DFT results

rhombohedral TaRb₃SeTe₃ (No. 160) / r2SCAN / minimum optical phonon frequency ω_min at the Γ point (imaginary modes negative): 35.30 cm^-1 / ⟨ε_∞⟩: 4.230 / orientationally averaged refractive index in the long-wavelength limit: 2.057